First-principles data

With PBEsol+D3(BJ), we obtain for PbZnS2 (R-3m) (at 1.5 GPa) (remark: doubtful: the gap is so narrow that the bands may be crossed or inverted) a computed bandgap energy of 0.02 eV.

With WC, we obtain for Ti4NiRh (P4/mmm) (-1% biaxial strain in the (001) plane) a computed bandgap energy of 0.00 eV.

With HSE06, we obtain for ZrSn2PtS8 (P3m1) (uniaxial ε_[1-100] = +3%, ε⊥ = 0) a computed bandgap energy of 1.37 eV.

With HSE06, we obtain for CaAuIn3 (I4mm) a computed bandgap energy of 0.00 eV.

With HSE06, we obtain for Cu2ZnSiTe4 (Fmm2) a computed bandgap energy of 1.04 eV. In experiments on Cu2ZnSiTe4 (tetragonal, I-42m), the band gap is 1.47 eV.

With revM11, we obtain for Ba2AsTaO6 (Fm-3m) a computed bandgap energy of 8.57 eV.

Calculations on GaAl4BAs6 (P3m1) with HSEsol yield a computed bandgap energy of 0.93 eV.

With PBEsol, we obtain for Sc2Au2Cd3 (R-3m) a computed bandgap energy of 0.00 eV.